Task: estimate the r2SCAN result for the (10-10) surface of WTc3 in P63/mmc.
Answer: surface formation energy 2.51 J m-2

Task: estimate the r2SCAN+rVV10 result for the (111) surface of PbSn3O8 in C222.
Answer: surface formation energy 1.08 J m-2

Task: estimate the r2SCAN result for the (11-1) surface plane of monoclinic Sr₂AlRhO₆ in Cm.
Answer: surface formation energy 1.15 J m-2

Q: What does r2SCAN give for the (211) surface plane of cubic La₃In₂Ga₃O₁₂ in Ia-3d (remark: may be polar)?
A: The surface formation energy is 1.51 J m-2.

Q: What does r2SCAN+rVV10 give for the (100) surface plane of monoclinic GeSiB₅ in C2?
A: The surface formation energy is 2.20 J m-2.

Task: estimate the r2SCAN+rVV10 result for the (10-11) surface plane of rhombohedral (S₆)(As₄O₆) in R-3m.
Answer: surface formation energy 0.17 J m-2

Task: estimate the r2SCAN result for the (21-30) surface plane of hexagonal AlSi₂C₂N in P6₃mc.
Answer: surface formation energy 2.76 J m-2

Q: What does r2SCAN+rVV10 give for the (0001) surface of KCd4P3 in R-3m?
A: The surface formation energy is 0.55 J m-2.